Calculated properties

When rhombohedral lanthanum scandate (LaScO₃) (#167) is calculated with r2SCAN, the formation energy is -3.86 eV per atom.
When tetragonal NbZrSr₂O₆ (#123) is calculated with PBEsol (remark: doubtful: it includes the strain energy of another functional's geometry), the formation energy is -3.10 eV per atom.
We ran rSCAN on TiNiSi2 (P4/mmm) (remark: doubtful: it includes the strain energy of another functional's geometry) and found that its formation energy is -0.47 eV per atom.
When YAl2N3 (P-3m1) is calculated with LDA (remark: doubtful: it includes the strain energy of another functional's geometry), the formation energy is -1.57 eV per atom.
When trigonal In₂Li (#164) is calculated with PET-OMat-S (machine-learned potential), the formation energy is -0.19 eV per atom.
We ran LDA on rhombohedral ZrAl₂CaO₆ (#155) (remark: doubtful: it includes the strain energy of another functional's geometry) and found that its formation energy is -3.53 eV per atom.
When Sr2HfTiO6 (Amm2) (started as Amm2) is calculated with LDA (remark: doubtful: it includes the strain energy of another functional's geometry), the formation energy is -3.58 eV per atom.
We ran PBE+D3(BJ) on trigonal ordered AlTe₀.₂₅Se₀.₅S₀.₂₅ (#143) and found that its formation energy is -0.62 eV per atom.
When V2CoNiSi2 (R3m) is calculated with PBEsol, the formation energy is -0.48 eV per atom.
We ran PBEsol on tetragonal Li₂FCl (#123) and found that its formation energy is -2.25 eV per atom.
We ran PET-MAD-S 1.6 (machine-learned potential) on trigonal AuSbS₂ (#156) and found that its formation energy is 0.07 eV per atom.
We ran MS2 on trigonal NiRu₂Mo₂Si₄ (#156) (remark: doubtful: it includes the strain energy of another functional's geometry) and found that its formation energy is 0.12 eV per atom.